[r2SCAN with spin–orbit coupling] Cd3ZnO4 (space group Pmn2_1), mobile holes (h⁺) (remark: The undoped crystal's own electrons and holes change the coefficient by 10 μV/K or more up to 10¹⁸ per cm³ at 300 K, up to 10¹⁹ at 600 K and up to 10²⁰ at 900 K, and the second set's often at heavier doping and lower temperature too. Those values, of which some even have their sign reversed, hang on the gap, and on giving electrons and holes the same relaxation time. r2SCAN usually makes a gap too narrow. HSE06 gives these bands a gap of 1.29 eV): maximum S²σ/τ at 300 K = 11 ×10¹⁰ W/(m K² s), maximum S²σ/τ at 600 K = 32 ×10¹⁰ W/(m K² s), maximum S²σ/τ at 900 K = 48 ×10¹⁰ W/(m K² s)
[HSE06 with spin–orbit coupling] monoclinic Ba2BiTaO6, free carriers (electrons): maximum S²σ/τ at 300 K = 10 ×10¹⁰ W/(m K² s), maximum S²σ/τ at 600 K = 32 ×10¹⁰ W/(m K² s), maximum S²σ/τ at 900 K = 52 ×10¹⁰ W/(m K² s)
[HSE06 with spin–orbit coupling] Ba3Sc2F12 (space group P4/mbm), free carriers (electrons) (remark: The electrons are so heavy that they may hop rather than move in bands, which the calculation assumes): maximum S²σ/τ at 300 K = 3.9 ×10¹⁰ W/(m K² s), maximum S²σ/τ at 600 K = 4.7 ×10¹⁰ W/(m K² s), maximum S²σ/τ at 900 K = 4.4 ×10¹⁰ W/(m K² s)
[HSE06 with spin–orbit coupling] AlB2-type zirconium boride, free carriers (electrons): maximum S²σ/τ at 300 K = 4.7 ×10¹⁰ W/(m K² s), maximum S²σ/τ at 600 K = 19 ×10¹⁰ W/(m K² s), maximum S²σ/τ at 900 K = 40 ×10¹⁰ W/(m K² s)
[r2SCAN with spin–orbit coupling] CaAg2SiTe4 (space group I-42m), holes: maximum power factor divided by relaxation time at 300 K with a Seebeck coefficient magnitude of at least 100 μV/K = 8.9 ×10¹⁰ W/(m K² s)
[HSE06 with spin–orbit coupling] alpha-cristobalite germanium(IV) oxide (space group P4_12_12), free carriers (electrons): maximum S²σ/τ at 300 K = 2.8 ×10¹⁰ W/(m K² s), maximum S²σ/τ at 600 K = 7.7 ×10¹⁰ W/(m K² s), maximum S²σ/τ at 900 K = 14 ×10¹⁰ W/(m K² s)
[HSE06 with spin–orbit coupling] diaspore (aluminium oxide hydroxide) (space group Pnma), free carriers (electrons): maximum S²σ/τ at 300 K = 2.6 ×10¹⁰ W/(m K² s), maximum S²σ/τ at 600 K = 7.3 ×10¹⁰ W/(m K² s), maximum S²σ/τ at 900 K = 13 ×10¹⁰ W/(m K² s)
[r2SCAN with spin–orbit coupling] BaCaGe (space group Pnma), holes (remark: The undoped crystal's own electrons and holes change the coefficient by 10 μV/K or more up to 10¹⁹ per cm³ at 600 K and up to 10²⁰ at 900 K, and the second set's often at heavier doping and lower temperature too. Those values, of which some even have their sign reversed, hang on the gap, and on giving electrons and holes the same relaxation time. r2SCAN usually makes a gap too narrow. HSE06 gives these bands a gap of 0.68 eV): maximum S²σ/τ at 300 K = 7.1 ×10¹⁰ W/(m K² s), maximum S²σ/τ at 600 K = 15 ×10¹⁰ W/(m K² s), maximum S²σ/τ at 900 K = 23 ×10¹⁰ W/(m K² s)
[HSE06 with spin–orbit coupling] strontium dialuminate (space group C2/c), free carriers (electrons): maximum S²σ/τ at 300 K = 2.7 ×10¹⁰ W/(m K² s), maximum S²σ/τ at 600 K = 7.6 ×10¹⁰ W/(m K² s), maximum S²σ/τ at 900 K = 14 ×10¹⁰ W/(m K² s)
[r2SCAN with spin–orbit coupling] Ga3VO7 (space group R3m), free carriers (electrons) (remark: The electrons are so heavy that they may hop rather than move in bands, which the calculation assumes): maximum S²σ/τ at 300 K = 20 ×10¹⁰ W/(m K² s), maximum S²σ/τ at 600 K = 18 ×10¹⁰ W/(m K² s), maximum S²σ/τ at 900 K = 14 ×10¹⁰ W/(m K² s)
[HSE06 with spin–orbit coupling] orthorhombic Ca2Si (space group Pnma), electrons: maximum S²σ/τ at 300 K = 8.5 ×10¹⁰ W/(m K² s), maximum S²σ/τ at 600 K = 26 ×10¹⁰ W/(m K² s), maximum S²σ/τ at 900 K = 48 ×10¹⁰ W/(m K² s)
[r2SCAN with spin–orbit coupling] HgCdS2 (space group R3m), mobile holes (h⁺) (remark: The undoped crystal's own electrons and holes change the coefficient by 10 μV/K or more up to 10¹⁸ per cm³ at 600 K and up to 10¹⁹ at 900 K, and the second set's often at heavier doping and lower temperature too. Those values, of which some even have their sign reversed, hang on the gap, and on giving electrons and holes the same relaxation time. r2SCAN usually makes a gap too narrow. HSE06 gives these bands a gap of 1.11 eV): maximum S²σ/τ at 300 K = 13 ×10¹⁰ W/(m K² s), maximum S²σ/τ at 600 K = 37 ×10¹⁰ W/(m K² s), maximum S²σ/τ at 900 K = 64 ×10¹⁰ W/(m K² s)